DFT results

We ran r2SCAN+rVV10 on a reconstructed α-cristobalite SiO$_{2}$(101) with NH$_{2}$, after adsorbing 3.7 HCl per nm² (1.63 nm² surface cell) (remark: the surface is metastable, as it has a lower form) and found that its E$_{HOMO}$ of the slab's top half (vs. vacuum level) is -6.69 eV and its CBM of the slab's upper half vs. vacuum is -1.75 eV.